DFT results

ωB97M-V//ωB97X-D3(BJ) gives the splitting of Pt(CO)2(NH3)⁺ in vacuum into neutral Pt(CO)(NH3) and the CO cation (remark: not checked against measurements) a reaction energy for dissociation at 0 K of 7.50 eV. DD-RSH-CAM gives a H interstitial (H_i) in beta-silicon nitride (space group P63/m) (remark: a lower state may be missing; this method missed its lab check) a (1+/1−) level relative to the valence band maximum of 4.02 eV and a (1+/1−) level's depth below the conduction band minimum of 2.86 eV. hybrid DFT (HSE06) gives an Al substitutional next to a Zn substitutional (Al_Si–Zn_Si) in silicon (Si) (charge 0, spin 1/2, about Cs symmetry, nucleus: Si with 4 Si at 2.36 to 2.37 Å, 3.82 Å from the atom with the most spin, mean of 2 alike) (remark: the cell is far too small for this state) a net unpaired spin inside the atomic Voronoi polyhedron of 0.019 electrons, a l = 0 projected spin population in the atom's PAW sphere of 0.001 electrons, an integrated p spin density inside the atomic PAW sphere of 0.009 electrons and a d-orbital spin population in the atom's PAW sphere of 0.001 electrons. ωB97M-V//ωB97X-D3(BJ) gives the gas-phase dissociation SiMe2(vinyl)⁺ → SiMe(vinyl) + CH3⁺ (remark: not checked against measurements) a reaction energy for dissociation at 0 K of 6.26 eV.